DFT results

According to PBE0-D3(BJ), the gas-phase reaction WF5I → WF5 + I has a W-I bond distance to the departing ligand in the reactant complex of 2.632 Å, a total Wiberg-Mayer bond index to the leaving ligand of 1.11, a relaxed force constant (1/compliance constant) of the scissile bond of 191 N/m, a Bader charge of the leaving ligand in the reactant of -0.28 e and a vertical electronic dissociation energy (unrelaxed fragments) of 312 kJ/mol.